{"compound": "Ba2SrWO6", "space_group": "C2/m", "system": "K dopant on a Ba site", "method": "r2SCAN with HSE06 band edges", "zero phonon line (electron capture at charge 0) [eV]": 3.21, "relaxation energy (electron capture at charge 0) [eV]": 1.50, "mean phonon energy (electron capture at charge 0) [meV]": 50, "lower bound on the Huang Rhys factor (electron capture at charge 0)": 30.3, "classical barrier to nonradiative capture (electron capture at charge 0) [eV]": 0.48, "emission peak if radiative (electron capture at charge 0) [eV]": 1.71}
{"compound": "ScPtSi(100)", "space_group": "Pnma", "system": "terminated by half a plane of Sc over PtSi", "method": "r2SCAN", "tensile surface stress averaged over directions [N/m]": 0.6}
{"compound": "zinc-blende InP", "space_group": "F-43m", "system": "Zn on In's site next to a vacancy of P", "method": "HSE06", "net spin moment (charge +2) [μB]": 0, "net spin moment (charge 0) [μB]": 0}
{"compound": "Ca2ZnN2", "space_group": "I4/mmm", "system": "N interstitial", "method": "r2SCAN with HSE06 band edges", "emission width at 300 K (hole capture at charge -1) [eV]": 0.47}
{"compound": "Sc3CuO(100)", "space_group": "P4/mbm", "system": "terminated by Sc over ScCuO", "method": "r2SCAN", "work function [eV]": 2.69}
{"compound": "CdBeSe2", "space_group": "Pna21", "system": "interstitial H, in the growth that favours it most", "method": "r2SCAN with HSE06 band edges", "formation energy with Fermi level in mid gap [eV]": 2.09}
{"compound": "TbP", "space_group": "Fm-3m", "method": "r2SCAN", "formation energy [eV per atom]": -1.87}
{"compound": "Sc2O3(01-12)", "space_group": "R-3c", "system": "terminated by O over Sc", "method": "r2SCAN", "filled surface states above valence top [eV]": 0.38, "tensile surface stress averaged over directions [N/m]": -0.3}
{"compound": "low quartz (SiO2)", "system": "C–F complex (C_O–F_i)", "method": "HSE06", "remark": "C_O–F_i(+3) can rearrange into a lower defect; C_O–F_i(+3) may not be converged; C_O–F_i can rearrange into a lower defect; the host may rearrange around C_O–F_i(+3)", "transition level above valence band (+3/+1) [eV]": 1.13, "transition level below conduction band (+3/+1) [eV]": 6.65}
{"compound": "ordered Mg0.5Hg0.5Se(01-18)", "space_group": "R3m", "system": "terminated by MgSe (out of MgHgSe2) over MgHgSe2, from the bulk band edges", "method": "HSE06", "ionization potential [eV]": 6.28}
{"compound": "Rb3Sc2Cl9(10-11)", "space_group": "R-3c", "system": "terminated by Cl (out of RbCl3) over RbCl2 (out of RbCl3), Sc, Cl, RbCl, Cl, Sc, RbCl3, RbCl3 and Sc, from the bulk band edges", "method": "HSE06", "electron affinity [eV]": 3.05}
{"compound": "Ho2CdGe2(110)", "space_group": "P4/mbm", "system": "terminated by Ho over 2 Cd and, on the other side, terminated by Ge over Ho2Ge2", "method": "r2SCAN", "mean surface energy [J/m²]": 1.27, "mean tensile surface stress averaged over directions [N/m]": 1.5}